formula, case, method, remark, thermochemical threshold at 0 K [eV]
"gas-phase electron–GeH2Br collision process yielding the GeHBr⁺ fragment ion, a neutral H atom and 2 free electrons", -, B2GP-PLYP-D3(BJ)//ωB97X-D3(BJ), not checked against measurements, 11.00
gas-phase dissociative ionization e⁻ + InMe2(PH3) → InMe(PH3)⁺ + CH3 + 2 e⁻, -, ωB97M-V//ωB97X-D3(BJ), not checked against measurements, 8.05
gas-phase dissociative ionization e⁻ + MoMeCl3 → MoMeCl2⁺ + Cl + 2 e⁻, -, PBE0-D3(BJ)//ωB97X-D3(BJ), not checked against measurements, 12.12
electron-impact dissociative attachment of CH3CF2CH3 gas forming CH3CFCH3 and F⁻, "parent molecule: 2,2-difluoropropane", B2GP-PLYP-D3(BJ)//ωB97X-D3(BJ), not checked against measurements, 1.76